First-principles data

amorphous ternary oxide containing gallium and zinc in a mole ratio of 1 to 1, 14 non-hydroxyl O atoms (those within 4 Å of the defect) at interstitial H (charge +1; as a hydroxyl; nearest metals Ga at 2.4 Å, Ga at 2.5 Å, Zn at 2.8 Å, Zn at 2.8 Å and Ga at 3.0 Å) | r²SCAN (remark: not checked against measurements; a learned potential made the glass; without the cell's charged background, about 0.2 eV higher per unit of positive charge) | mean initial-state O 1s binding-energy shift (relative to the same atoms without the defect) 0.20 eV
the transition state of the gas-phase abstraction Ir(Me-amd)(CO)2 + Cl → Ir(CH3NC(CH2)NCH3)(CO)2 + HCl, doublet path; Me-amd: N,N'-dimethylacetamidinate | ωB97X-D3(BJ) | magnitude of the imaginary frequency 1112 cm-1 | total Hirshfeld charge on the first reactant's atoms 0.46 e | net spin population on the first reactant's atoms 1.02
wurtzite AlN in P63mc, Zr on Al's site next to a vacancy of N, charge +1, spin 1/2, about Cs symmetry, nucleus: N with 4 Al at 1.88 to 1.89 Å, 3.7 Å from the atom with the most spin, mean of 2 alike | DD-PBE0 on HSE06 geometries | isotropic ¹⁴N hyperfine coupling a 8.85 MHz | axial ¹⁴N hyperfine coupling b (A∥ = a + 2b) 1.44 MHz | quadrupole coupling eQVzz/h of ¹⁴N 0.20 MHz | net spin on the atom (in its Voronoi cell) 0.030 electrons
gas-phase silylation Ni(Me-amd)2 + Si2H6 → Ni(Me-amd)(SiH3) + SiH3N(C(CH3)(NCH3))(CH3), Me-amd: N,N'-dimethylacetamidinate | transition-state theory with Eckart tunneling on ωB97M-V//ωB97X-D3(BJ) (remark: not checked against measurements; needs a change of spin, so may be far slower; another path, which needs no crossing of spins, may set the rate; a far lower saddle may exist; another path may be far faster) | log10 of the reaction probability per collision (100 °C, triplet path, high-pressure limit) -13.0 | log10 of the reaction probability per collision (200 °C, triplet path, high-pressure limit) -11.3 | log10 of the reaction probability per collision (300 °C, triplet path, high-pressure limit) -10.2 | log10 of the reaction probability per collision (400 °C, triplet path, high-pressure limit) -9.4
amorphous oxide with a metal composition of In:Ga:Zn = 10:1:1, O atom (bonded to 4 In; to 3 In without the defect; 2.98 Å from the defect) at an O vacancy holding two H (charge +2; as one H on metal and a hydroxyl; the missing O was bonded to 2 In and 1 Ga; nearest metals Ga at 1.8 Å, In at 2.0 Å, In at 2.3 Å, In at 3.2 Å and In at 3.5 Å) | HSE06 on r²SCAN geometries (remark: such values missed their lab check; a learned potential made the glass) | quadrupole coupling C_Q of ¹⁷O -2.06 MHz
aqueous Zr-O scission with the HF/H<sub>3</sub>O⁺ pair as the etchant (Zr(OH)<sub>3</sub>-OZr(OH)<sub>3</sub> cluster for ZrO<sub>2</sub>), 3 extra explicit H2O, [preassociated etchant] = 1 M, via initial coordination of the entering group to the metal | ωB97M-V/C-PCM//B3LYP-D4 (remark: this method missed its lab check; includes the metal's uptake of water; the metal may hold too few waters; forms with a further bridge, which can be much lower, were left out) | Gibbs energy of the first intermediate relative to the separated reactants (with the bond whole and a new group other than water on the metal, 25 °C) -224.6 kJ/mol | Gibbs energy of the second transition state relative to the separated reactants (2 H transfers, 25 °C) -183.3 kJ/mol | Gibbs energy of the second intermediate relative to the separated reactants (with the bond whole and a new group other than water on the metal, 25 °C) -228.7 kJ/mol | Gibbs energy of the third transition state relative to the separated reactants (Zr-O breaks, 25 °C) -169.6 kJ/mol
gallium(III) nitride, calcium-on-gallium substitution adjacent to a lithium interstitial, charge +1, spin 1/2, about Cs symmetry, nucleus: Ga with 4 N at 1.92 to 1.96 Å, 1.96 Å from the atom with the most spin, mean of 2 alike | r²SCAN on HSE06 geometries (remark: the isotropic part lacks core polarization; in a test radical the isotropic part was over 25% off the all-electron value) | isotropic ⁶⁹Ga hyperfine coupling a -85.4 MHz | axial ⁶⁹Ga hyperfine coupling b (A∥ = a + 2b) -2.13 MHz
one vanadium atom on an unsupported 1H-phase MoTe<sub>2</sub> monolayer with one tellurium vacancy on the upper side | RPBE on r²SCAN+rVV10 geometries (remark: not checked against measurements; the top is a crossing of two electronic states; assumes that the spin changes freely; leaving the opening costs more) | barrier to pass through the sheet from its deepest site 2.85 eV
amorphous oxide with a metal composition of In:Ga:Zn = 2:1:3, O atom (bonded to 1 In and 3 Zn; 3.58 Å from the defect) at an O vacancy with one H 3.7 Å away (charge +1; as H on metal; the missing O was bonded to 3 In and 2 Zn; the metals nearest to the vacant site are Zn at 2.2 Å, In at 2.2 Å, In at 2.3 Å, In at 2.5 Å and Zn at 2.5 Å) | r²SCAN (remark: not checked against measurements; a learned potential made the glass; without the cell's charged background, about 0.2 eV higher per unit of positive charge; with the core hole its sign may differ) | initial-state O 1s binding-energy shift (relative to its element's mean in the defect-free film) -0.50 eV | initial-state O 1s binding-energy shift (relative to the same atom without the defect) -0.21 eV
an O vacancy near the interface of amorphous Al2O3 on monolayer WSe2, 4.8 Å into the amorphous Al2O3 from interface 1, at a site bonded to 3 Al, Fermi level at the VBM of monolayer WSe2, against O2 molecules | HSE06+D3(BJ) (remark: one site in one model; includes a wider rearrangement of the stack; a lower structure may be missing; not checked against measurements) | formation energy (charge +2) 4.51 eV
amorphous ternary oxide containing indium and gallium in a mole ratio of 1 to 1, O atom (of a hydroxyl; neighbours In at 2.18 Å (which has 5 O), In at 2.18 Å (6 O), In at 2.39 Å (6 O); H at 0.976 Å; 0.98 Å from the defect) at interstitial H (charge +1; as a hydroxyl; nearest metals In at 2.5 Å, In at 2.6 Å, In at 2.7 Å, Ga at 2.8 Å and Ga at 2.8 Å), broadening of 1 eV, energy axis shifted so the ZnO peak matches experiment | r²SCAN with half a core hole (remark: such values missed their lab check; a learned potential made the glass; includes a lasting rearrangement of the glass) | onset of the O K-edge absorption (where the cross-section reaches 0.25 Mb) 533.60 eV | centroid of the O K-edge absorption (over 528 to 548 eV) 539.88 eV | peak energy of the O K-edge absorption (1st of 2 peaks) 535.7 eV | peak energy of the O K-edge absorption (2nd of 2 peaks) 539.8 eV
amorphous In-Ga-Zn oxide (In:Ga:Zn = 1:1:2), O atom (bonded to 4 Zn; 2.94 Å from the defect) at an O vacancy (charge +2; the missing O was bonded to 1 Ga and 3 Zn; nearest metals Zn at 2.1 Å, Zn at 2.3 Å, Ga at 2.9 Å, Zn at 2.9 Å and Zn at 3.4 Å) | r²SCAN (remark: not checked against measurements; a learned potential made the glass; without the cell's charged background, about 0.2 eV higher per unit of positive charge; with the core hole its sign may differ) | initial-state O 1s binding-energy shift (relative to its element's mean in the defect-free film) 0.27 eV | initial-state O 1s binding-energy shift (relative to the same atom without the defect) 0.01 eV
bare Pt(111) facet, reaction TaCl5 → TaCl4* + Cl* (dissociative adsorption), 1.07 nm² surface cell | r²SCAN+rVV10 (remark: not checked against measurements; its electronic state is in doubt) | adsorption energy before reaction (negative if bound) -2.26 eV | reaction energy (from the separated reactants to the product) -2.62 eV
short-circuited Mo(110)/wurtzite Al<sub>0.67</sub>Sc<sub>0.33</sub>N(0001)/Mo(110) capacitor, 8 cation planes thick, ordered alloy with zigzag chains of the rarer cation, bcc Mo strained to fit the film, single domain, with 1/3 O added for each outermost cation at its top interface, at the top electrode | r²SCAN+rVV10 (remark: this method missed its lab check; an interface reacted; includes any change in the interface's bonding) | change in the electron barrier on polarization switching (pointing away from the electrode minus toward it) 0.15 eV | effective screening length 0.006 Å
reaction H2* → 2 H* on Ru(0001) precovered with 0.6 cymene per nm², 1.59 nm² cell, cymene: p-cymene | RPBE//rev-vdW-DF2 (remark: any barrier to entering the layer is left out) | energy of the transition state relative to the gas-phase reactant -0.21 eV
Al<sub>7</sub>BN<sub>8</sub> in Cm, palladium-on-aluminum substitution, chemically ordered alloy, 4b site, 4 N neighbors, mean bond length 1.90 Å | HSE06 | zero phonon line (electron capture at charge 0) 2.78 eV | relaxation energy (electron capture at charge 0) 0.73 eV | mean phonon energy (electron capture at charge 0) 82 meV | lower bound on the Huang Rhys factor (electron capture at charge 0) 9.0 | classical barrier to nonradiative capture (electron capture at charge 0) 1.43 eV | emission peak if radiative (electron capture at charge 0) 2.05 eV